{"formula": "potassium aluminium molybdate", "sg": "P-3m1", "case": "pressurized to 3 GPa", "xc": "PET-OMat-S (machine-learned potential)", "cell volume per atom [Å3/atom]": 15.2}
{"formula": "L12 LaPd3", "sg": "Pm-3m", "xc": "CHGNet 0.3.0 (machine-learned potential)", "aggregate compressional wave velocity VP [km s⁻¹]": 3.543, "transverse sound velocity vt of the polycrystalline aggregate [km s⁻¹]": 1.289, "Debye temperature derived from elastic moduli [K]": 163.5}
{"formula": "TiMo2ReTe8 (titanium molybdenum rhenium telluride)", "sg": "Pmm2", "xc": "DFT-LDA", "remark": "doubtful: it includes the strain energy of another functional's geometry", "ΔEf [eV atom⁻¹]": -0.29}
{"formula": "Mg2CdZnS4 (magnesium cadmium zinc sulfide)", "sg": "P3m1", "xc": "GGA-PBEsol", "remark": "without LO-TO splitting", "highest phonon wavenumber at q = 0 (without LO–TO splitting) [cm⁻¹]": 372}
{"formula": "HfTi3O8 (hafnium titanium oxide)", "sg": "Cm", "case": "+2.4% isotropic strain within the (001) plane", "xc": "GGA-PBEsol", "a [Å]": 12.79, "lattice parameter b [Å]": 3.927, "cell length c [Å]": 8.762, "theoretical density [g/cm³]": 4.869, "average nearest-neighbour interatomic distance [Å]": 1.870, "shortest O–X distance (X in the first shell) [Å]": 1.744}
{"formula": "Sn2PbSeTe2", "sg": "P3m1", "xc": "r²SCAN", "computed energy gap [eV]": 0.36}
{"formula": "Ga8P7As", "sg": "F-43m", "case": "+2.25% isotropic strain within the (111) plane", "xc": "GGA-PBE", "remark": "doubtful", "average in-plane normal stress (+ tensile, − compressive) [GPa]": 3.731}
{"formula": "HfMoCN", "sg": "R3m", "xc": "PET-OMat-S (machine-learned potential)", "remark": "without LO-TO splitting", "highest phonon wavenumber at q = 0 (without LO–TO splitting) [cm⁻¹]": 579}
{"formula": "LaAgW2O8", "sg": "C2/m", "case": "-2% biaxial strain in the (001) plane", "xc": "PET-OMAD-S (machine-learned potential)", "strain energy [meV per atom]": 3.023, "average in-plane normal stress (+ tensile, − compressive) [GPa]": -1.524}
{"formula": "Zr-Co compound ZrCo2", "sg": "Fd-3m", "xc": "SevenNet-0 (machine-learned potential)", "bulk modulus [GPa]": 167, "experiment": "bulk modulus 153 GPa"}
{"formula": "VPtTe4 (vanadium platinum telluride)", "sg": "P2/m", "case": "+2% isotropic strain within the (001) plane", "xc": "PBE+D3(BJ)", "magnetization M [μB per atom]": 0.27}
{"formula": "sodium metaphosphate", "sg": "R-3c", "xc": "r²SCAN", "a [Å]": 5.339, "cell length c [Å]": 16.13, "theoretical density [g/cm³]": 2.551, "average nearest-neighbour interatomic distance [Å]": 1.656, "shortest P–X distance (X in the first shell) [Å]": 1.479, "longest P bond length in the first coordination shell [Å]": 1.479, "experiment": "NaPO3 (phase not stated): density 2.476 g/cm³ (soluble form of metaphosphate)"}
{"formula": "BaHfSi3O9", "sg": "P-6c2", "case": "-0.8% isotropic strain within the (0001) plane", "xc": "PET-MAD-S 1.6 (machine-learned potential)", "strain energy [meV per atom]": 0.986, "average in-plane normal stress (+ tensile, − compressive) [GPa]": -1.388}
{"formula": "YIn3", "sg": "Fm-3m", "case": "at 3 GPa", "xc": "GGA-PBEsol", "N(E) within ~0.2 eV of EF [states/eV per atom]": 0.678, "Fermi-surface average of vF [10⁵ m/s]": 7.248}
{"formula": "Cs2Tl2Br3Cl3", "sg": "Fmm2", "case": "uniaxial strain ∥ [010]: -0.8%", "xc": "MACE-MPA-0 (machine-learned potential)", "cell volume per atom [Å3/atom]": 39.3}
{"formula": "FeCoF4 (iron cobalt fluoride)", "sg": "Cmmm", "case": "uniaxial strain ∥ [010]: -1.6%", "xc": "GGA-PBE", "wavenumber of the lowest-lying optical phonon at the Brillouin zone centre (negative if imaginary) [cm⁻¹]": 78.41}
{"formula": "NbMoN2 (niobium molybdenum nitride)", "sg": "P-3m1", "case": "lattice fixed to that of WMoN2", "xc": "GGA-PBEsol", "N(E) within ~0.2 eV of EF [states/eV per atom]": 0.391, "Fermi-surface average of vF [10⁵ m/s]": 6.165}
{"formula": "LaZn3Si2 (lanthanum zinc silicide)", "sg": "P6/mmm", "xc": "GGA-PBEsol", "wavenumber of the lowest-lying optical phonon at the Brillouin zone centre (negative if imaginary) [cm⁻¹]": 72.91}
{"formula": "cinnabar HgTe", "sg": "P3121", "xc": "GLLB-SC", "computed energy gap [eV]": 0.62, "experiment": "HgTe (zincblende, F-43m): band gap 0.0 eV (298 K, zero-gap, direct)"}
{"formula": "Ag-In compound AgIn4", "sg": "P-6m2", "xc": "DFT-LDA", "ΔEf [eV atom⁻¹]": 0.02}
{"formula": "GeSi4", "sg": "R3m", "case": "uniaxial strain ∥ [11-20]: -0.75%", "xc": "GGA-PBEsol", "cell volume per atom [Å3/atom]": 20.4}
{"formula": "BAlN2", "sg": "P3m1", "xc": "r²SCAN", "computed energy gap [eV]": 4.87}
{"formula": "WMoIrCoCu4", "sg": "Amm2", "xc": "r²SCAN", "longest Mo bond length in the first coordination shell [Å]": 2.733}
{"formula": "YScTa2O8", "sg": "P2", "xc": "AM05", "remark": "doubtful", "electron band mass [m₀]": 3.07}